DFT results

We ran RPBE on rescaled rev-vdW-DF2 geometries on a single Ge-for-Si substitution 0.6 Å beneath the terminating Ni layer of δ-Ni2Si(100) (indexed with b < a < c) (remark: the same calculation in rev-vdW-DF2 missed its lab check on pure metals; the clean slab may be magnetic) and found that its substitution energy (Ge taken from solid Ge, Si returned to solid Si) is 0.25 eV.
We ran DFT (r2SCAN) on V_O in A-lanthanum(III) oxide (O sublattice position coordinated by 4 La atoms, mean separation 2.39 Å, total spin magnetization 1 μB (charge state -1), 2 μB (charge state -2), metastable state of the -1 defect) (remark: one charge is never the lowest (negative U); the spin is unsure) and found that its mass-weighted displacement ΔQ between the charge states (-1/-2) is 2.57 amu^½ Å and its largest displacement of an atom between the charge states (-1/-2) is 0.17 Å.
When wurtzite Al0.75Sc0.25N with La on 2.08% of the cation sites (stress-free, one quasi-random Al35Sc12LaN48 cell) is calculated with r2SCAN+rVV10, the volume per cation site is 22.79 Å³, the c/a ratio is 1.556 and the mean internal parameter u is 0.3905.
We ran rev-vdW-DF2 on CH3C(CH2)(CH3)NH2/Ni(111) and found that its net Bader charge on the adsorbate is -0.15 e, its work function change on adsorption (one adsorbate per 0.85 nm²) is -1.45 eV and its highest harmonic wavenumber of the adsorbate is 3375 cm-1.